Calculated properties

crystal; symmetry; case; method; remark; total spin magnetic moment of the cell [μ_B]; max. atomic spin moment m_s [μ_B]
orthorhombic CaTiO3; -; Ag incorporated on the Ti sublattice, on 1 of 8 sublattice sites; r²SCAN; doubtful; 0.111; 0.041
MnIn2S2Se2; C2; neutral Mn-on-In antisite (site 1 of 2), 35-atom cell; r²SCAN; -; 29; 4.360